With PET-MAD-S 1.6 (machine-learned potential), we obtain for SnZn₂Pb₂Se₅ (R3m) (remark: doubtful: it relaxed to a cell whose proportions differ from the given one's by over 8%; without LO-TO splitting) a highest optical phonon frequency at Γ of 207 cm-1.
Calculations on LuSb2O4Cl (P4/mmm) with SevenNet-l3i5 (machine-learned potential) (remark: without LO-TO splitting) yield a highest optical phonon frequency at Γ of 535 cm-1.
Calculations on SrIn2S4 (I422) with DFT (PBEsol) (remark: without LO-TO splitting) yield a highest optical phonon frequency at Γ of 348 cm-1.
With SevenNet-l3i5 (machine-learned potential), we obtain for Na4Au2I5Cl (C2/m) (remark: without LO-TO splitting) a highest optical phonon frequency at Γ of 170 cm-1.
With MACE-MPA-0 (machine-learned potential), we obtain for Ta₂PbO₆ (Pmma) (remark: without LO-TO splitting) a highest optical phonon frequency at Γ of 843 cm-1.
With DFT (PBEsol), we obtain for CdIn₆Ba₂ (P3̄m1) (remark: without LO-TO splitting) a highest optical phonon frequency at Γ of 136 cm-1.
With SevenNet-0+D3(BJ) (machine-learned potential), we obtain for GaY₆ScN₈ (P3m1) (remark: without LO-TO splitting) a highest optical phonon frequency at Γ of 664 cm-1.
Calculations on C₂₂H₁₂N₂O₂S (P1̄) (under an applied pressure of 1 GPa) with r²SCAN+D3(BJ) (remark: without LO-TO splitting) yield a highest optical phonon frequency at Γ of 3272 cm-1.